{"compound": "CrB-type ScSi", "space_group": "Cmcm", "method": "RPBE + Boltzmann transport", "remark": "the same calculation in r2SCAN missed its lab check", "phonon-limited electrical resistivity along a at 673 K [uOhm cm]": 126, "phonon-limited electrical resistivity along b at 673 K [uOhm cm]": 80.2, "ρph along the c axis at 673 K [uOhm cm]": 23.2, "ρph,avg at 673 K (average over directions) [uOhm cm]": 47.2}
{"compound": "aqueous [WO3(OH)]⁻", "system": "tetrahedral, singlet", "method": "ωB97M-V/SMD//B3LYP-D4 with no outer waters", "IAO partial charge of W [e]": 2.06, "average partial charge on an oxo oxygen atom from intrinsic atomic orbital analysis [e]": -0.88, "q_IAO(OH ligand) [e]": -0.44, "maximum hydrogen IAO charge [e]": 0.421}
{"compound": "Br adsorbed on clean Ge(100)-p(2×2) with tilted dimers, 12.5 atoms/nm²", "system": "1.28 nm² supercell", "method": "HSE06//r2SCAN+rVV10", "remark": "a rebuilt layer, which a real surface needn't reach; r2SCAN+rVV10 missed its lab check on level shifts", "vacuum level offset between the modified and unmodified surfaces (modified minus unmodified), referenced to the bulk-like region of the slab [eV]": 1.40}
{"compound": "methylated amorphous SiO2 with 2.8 × 10¹⁴ Si-CH3/cm² and 1.4 × 10¹⁴ OH/cm² (SiOCH model)", "system": "reaction MoOF4 → MoOF3* + F* (opening one of the surface's Si-O bonds), 1.45 nm² supercell, gas pressure 10 Pa", "method": "transition-state theory on rev-vdW-DF2//r2SCAN+rVV10", "remark": "this method missed its lab check on sticking probabilities; a higher saddle may lie on the way; one patch of a glass that a learned potential made; the product can fall back, so it assumes a further step that takes 1 s; the slab may have a lower form; with estimated vibrations", "log10 of the net turnover frequency in s⁻¹ at 150 °C, neglecting competing reactions": -14.6, "log10 of the net turnover frequency in s⁻¹ at 250 °C, neglecting competing reactions": -14.5, "log10 of the net turnover frequency in s⁻¹ at 350 °C, neglecting competing reactions": -14.4, "log10 of the net turnover frequency in s⁻¹ at 450 °C, neglecting competing reactions": -14.3}
{"compound": "monoclinic HfO2", "space_group": "P2_1/c", "system": "tantalum at the hafnium position (Ta_Hf), energetically preferred configuration in each charge state", "method": "DD-r2SCAN", "remark": "not checked against measurements", "E(+/0) - E_VBM [eV]": 4.99, "pressure coefficient of the (+1/0) charge transition level with respect to the valence band edge [meV/GPa]": 21, "pressure dependence of the (+1/0) level depth below EC, d(EC − ET)/dP [meV/GPa]": -14}
{"compound": "Ru(0001)-(2×2)-O (0.25 ML, hcp sites)", "system": "tetrakis(ethylmethylamido)hafnium adsorbed, 1.01 nm² supercell, gas pressure 10 Pa", "method": "transition-state theory on rev-vdW-DF2//r2SCAN+rVV10", "remark": "not checked against measurements; crowded by its periodic images", "log10 θeq of the intact molecule at 250 °C, neglecting reactions": 0.0}
{"compound": "Rh(111)/Pca2_1-Hf0.5Zr0.5O2(111)/Rh(111) junction in short circuit", "system": "6 cation planes thick, ordered alloy, fcc Rh strained to fit the film, abrupt single-domain model, polarization counted from cubic fluorite, polarized from bottom to top, with one O vacancy just above cation plane 5 from the bottom (by its place in the cubic fluorite), on a site that is threefold in the bulk, one per 45 Å², neutral cell", "method": "RPBE on r2SCAN+rVV10 geometries", "remark": "not checked against measurements; the defect is spread over several sites", "E_f(vacancy) (vs. O2 at 0 K, uncorrected) [eV]": 4.09}
{"compound": "zincblende SiGe", "system": "carbon interstitial (C_i), chemically ordered alloy, most stable configuration at every charge state", "method": "DD-r2SCAN", "remark": "not checked against measurements", "lowest eigenvalue of the elastic dipole tensor in charge state 0 (positive for lattice expansion) [eV]": -5.1, "second-largest principal component of the elastic dipole tensor for charge state 0 (positive if the defect expands the lattice) [eV]": 5.1, "elastic dipole tensor, max. principal value (q = 0, > 0 for expansion) [eV]": 15.5}
{"compound": "the reaction RhCl(CO)2* → RhCl(CO)* + CO* on Al/Rh-terminated RhAl(110)", "method": "RPBE//rev-vdW-DF2", "remark": "this method puts whole depositions too far uphill", "surface reaction energy ΔE, each adsorbate in its own cell [eV]": -0.82}
{"compound": "wurtzite Al0.67Sc0.33N in which Si replaces 8.33% of the cations and C replaces 8.33% of the anions", "system": "unstressed single-domain crystal, disorder represented by a single Al28Sc16Si4C4N44 quasirandom cell", "method": "HSE06 hybrid DFT", "remark": "not checked against measurements", "stiffness coefficient C11 [GPa]": 318, "stiffness coefficient C12 [GPa]": 155, "stiffness coefficient C13 [GPa]": 132, "stiffness coefficient C33 [GPa]": 210, "stiffness coefficient C44 [GPa]": 110}
{"compound": "S occupying Al sites at the coincidence-lattice interface of Al3Sc(111) against N-terminated TiN(111)", "system": "one solute per 0.87 nm² of interface, lattice-matched at 1:4 surface cells with a 0° twist, mismatch strain of -3.4% and -3.4% taken up by TiN", "method": "r2SCAN meta-GGA", "remark": "not checked against measurements; an idealized interface, with no sites tried inside the TiN; the conductor would break within itself first", "E_seg at the TiN fracture surface vs. a bulk Al3Sc substitutional site (negative = bound) [eV]": 0.95}
{"compound": "an extra Ni atom in amorphous SiO2", "system": "charge 0, mean over cells' lowest sites", "method": "r2SCAN meta-GGA", "remark": "this method missed its lab check; a learned potential made the glass", "dNN of Ni [angstrom]": 1.79}
{"compound": "the reaction AlH3Br* → AlH2Br* + H* on Al-terminated Al3Ti(110)", "method": "optB88-vdW//rev-vdW-DF2", "remark": "this method puts whole depositions too far uphill", "surface reaction energy ΔE, each adsorbate in its own cell [eV]": -0.10}
{"compound": "4H-SiC(0001), with one OH on each top Si atom", "system": "etch step (*C)3Si(OH) + HF(g) → (*C)3SiF + H2O(g) (HF replacing OH), 0.98 nm² cell", "method": "transition-state theory on RPBE//r2SCAN+rVV10", "remark": "r2SCAN+rVV10 missed its lab check on barriers; on the hexagonally stacked one of this polytype's two terraces", "log10 of the reaction rate per free site in s⁻¹ from the gas phase at 1 Torr and 25 °C": -29.2, "log10 of the reaction rate per free site in s⁻¹ from the gas phase at 1 Torr and 250 °C": -15.8, "log10 of the reaction rate per free site in s⁻¹ from the gas phase at 1 Torr and 600 °C": -8.7, "log₁₀ of the surface reaction rate constant k (s⁻¹) from the adsorbed state at 25 °C": -21.2}
{"compound": "CH3CH(CH3)NC(CH3)O* dissociation to CH3CH(CH2)NC(CH3)O* + H* at the (0001) surface of cobalt", "method": "rev-vdW-DF2", "remark": "not checked against measurements", "surface reaction energy ΔE, each adsorbate in its own cell [eV]": -0.04}
{"compound": "gaseous CoH2F", "system": "name: fluorodihydridocobalt", "method": "ωB97X-D3(BJ)", "remark": "a ground state's spin is unsure; a species has a lower, rearranged form", "zero-point vibrational energy (ZPVE) [eV]": 0.430}
{"compound": "Al", "space_group": "Fm-3m", "system": "free-standing 1.13 nm thick (110) film, 8 atomic layers", "method": "r2SCAN meta-GGA", "remark": "this method missed its lab check on elements' work functions", "workfunction ϕ [eV]": 4.17}
{"compound": "gas-phase fragmentation of the Nb(SiH3)F4⁻ anion to F⁻ and neutral Nb(SiH3)F3", "method": "ωB97M-V//ωB97X-D3(BJ)", "remark": "not checked against measurements", "dissociation energy D_0 [eV]": 4.03}
{"compound": "free-standing fluorite (Fm-3m) CeO2(110) slab with 9 cation layers", "system": "clean slab", "method": "r2SCAN+rVV10", "remark": "not checked against measurements", "E_surf (mean of both faces) [J m-2]": 1.44, "energy relative to the bulk cubic (fluorite, Fm-3m) phase [meV per cation]": 415.0, "abs(E_vac(top face) − E_vac(bottom face)) [eV]": 0.00}
{"compound": "(2×1)-reconstructed Si(100) surface with each dimer capped by one OH and one H and all OH on the same side of the row", "system": "band of the bend of OH bonded to Si (2 modes per cell) at the reacting site before the step O-H* + MoO2Cl2 → O-MoO2Cl* + HCl, 1.2 nm² surface cell", "method": "r2SCAN+rVV10", "lower end of the band's harmonic frequency range [cm^-1]": 878, "harmonic wavenumber of the highest mode in the band [cm^-1]": 903, "harmonic wavenumber ν̃ probed by a surface-normal electric field [cm^-1]": 889, "harmonic frequency for in-plane polarization [cm^-1]": 895}
{"compound": "the reaction CoCl* + H* → Co* + HCl* on Co/Si-terminated CoSi2(110)", "method": "rev-vdW-DF2", "remark": "this method puts whole depositions too far uphill", "surface reaction energy ΔE, each adsorbate in its own cell [eV]": 0.58}
{"compound": "Si DB backed by three Si atoms near the Si(001)/SiO2 interface, interface model 3", "system": "0.8 Å into the Si from interface 2, total charge 0, reaction: Si• + H2 → Si-H + H", "method": "LC-ωPBE", "remark": "one path at one site in one model; the same calculation in HSE06 missed its lab check", "forward reaction barrier [eV]": 0.98}
{"compound": "the Σ19 (331)[1-10] symmetric tilt grain boundary in CsCl-type RuAl", "method": "r2SCAN + Landauer transport", "remark": "this method missed its lab check on pure metals' clean boundaries", "RA [fΩ m²]": 1.06, "electron reflection coefficient R (mean) [%]": 59.2, "Landauer conductance per unit area [×10¹⁵ S/m²]": 0.5601}
{"compound": "MoP", "space_group": "P-6m2", "system": "suspended 0.96 nm diameter [0001]-oriented nanowire, 16-atom Mo8P8 repeat unit", "method": "r2SCAN meta-GGA", "remark": "this method missed its lab check on elements' work functions; magnetic here, unlike the bulk, perhaps spuriously", "workfunction ϕ [eV]": 4.36}
{"compound": "Σ13 (320)[001] symmetric tilt grain boundary in rock-salt HfN", "method": "r2SCAN meta-GGA", "min. Hf-Hf interatomic distance, d_min [angstrom]": 2.85, "shortest hafnium-nitrogen distance [angstrom]": 2.10, "min. N-N interatomic distance, d_min [angstrom]": 2.85}
{"compound": "NiSi", "space_group": "Pnma", "system": "self-supporting film (orientation (001), thickness 0.84 nm), atomic layers: 12, termination: Si on Ni (both surfaces), as-cut outer layer spacing: 0.59 Å, adsorbate: F (ordered, top surface), coverage: 5.9 atoms/nm², temperature: 300 K, current direction: [010]", "method": "r2SCAN meta-GGA", "remark": "not checked against measurements", "ballistic Landauer conductance per unit width at μ − EF = -0.2 eV [G₀/nm]": 6.32, "ballistic Landauer conductance per unit width at μ − EF = -0.1 eV [G₀/nm]": 6.02, "ballistic Landauer conductance per unit width at μ − EF = +0.1 eV [G₀/nm]": 6.14, "ballistic Landauer conductance per unit width at μ − EF = +0.2 eV [G₀/nm]": 6.22}
{"compound": "beta-Si3N4", "space_group": "P6_3/m", "system": "oxygen interstitial (O_i), net spin moment: 1 μB for charge -1, 0 μB for charge -2", "method": "HSE06 hybrid DFT", "remark": "one charge is never the lowest (negative U); the carrier changes its orbital on the way; one vibration describes it poorly; from an extrapolated curve; such barriers missed their lab check, and real ones can be far lower", "classical hole-capture energy barrier from the crossing of the configuration-coordinate curves, initial charge -2 [eV]": 0.00}
{"compound": "single gas-phase pair of neutral Se and Au atoms", "system": "lowest unrestricted SCF solution located", "method": "scalar-relativistic r2SCAN", "mean-square total spin ⟨S²⟩ at a distance of 1.4 Å": 0.76, "mean-square total spin ⟨S²⟩ at a distance of 1.5 Å": 0.76, "mean-square total spin ⟨S²⟩ at a distance of 1.6 Å": 0.76, "mean-square total spin ⟨S²⟩ at a distance of 1.8 Å": 0.76, "mean-square total spin ⟨S²⟩ at a distance of 2 Å": 0.76, "mean-square total spin ⟨S²⟩ at a distance of 2.2 Å": 0.76}
{"compound": "heavily doped InGaZnO4 (R3m) in which 1.4×10²¹ tin atoms per cm³ replace 11.1% of the gallium atoms", "system": "Ga and Zn on separate crystal planes, periodically arranged neutral dopants, cell fixed to the undoped r2SCAN one, spin-orbit interaction omitted", "method": "HSE06 on r2SCAN geometries", "remark": "not checked against measurements", "EF relative to the CB edge [eV]": 1.319}
{"compound": "underdense amorphous InGaZnO4 of density 5.53 g/cm³", "system": "O atom (neighbours Ga at 1.88 Å (which has 4 O), Ga at 1.95 Å (4 O), Zn at 2.06 Å (4 O), Zn at 2.23 Å (5 O)), quenched structure 2, no defects, broadening of 1 eV, energy axis shifted so the ZnO peak matches experiment", "method": "r2SCAN with a full core hole", "remark": "such values missed their lab check; a learned potential made the glass", "leading-edge position of the O K-edge XAS at σ_abs = 0.25 Mb [eV]": 532.66, "intensity-weighted mean energy of the O K-edge absorption (528–548 eV) [eV]": 538.28, "photon energy of the 1st of 2 absorption maxima at the oxygen K edge [eV]": 535.2, "O K-edge XAS peak position (peak 2 of 2) [eV]": 540.1}
{"compound": "interstitial O in amorphous In-Ga-Zn oxide (In:Ga:Zn = 3:1:2)", "system": "at a site where it rests at charge 0 as a peroxide ion, with O bonded to In at 2.15 Å, In at 2.17 Å, and O bonded to Zn at 2.00 Å, In at 2.26 Å", "method": "HSE06 (relaxed in HSE06)", "remark": "a learned potential made the glass; not checked against measurements, and a related check on crystals missed; the RPA puts such levels lower in energy; one site in one model", "E_CBM - E(0/2-) [eV]": 0.91}
{"compound": "single gas-phase pair of neutral Si and Pb atoms", "system": "lowest state found, referenced to the free atoms", "method": "scalar-relativistic ωB97M-V", "remark": "not checked against measurements", "pair interaction energy at an interatomic distance of 0.6 Å [eV]": 956.6, "pair interaction energy at an interatomic distance of 0.7 Å [eV]": 578.4, "pair interaction energy at an interatomic distance of 0.8 Å [eV]": 355.6, "pair interaction energy at an interatomic distance of 0.9 Å [eV]": 219.9}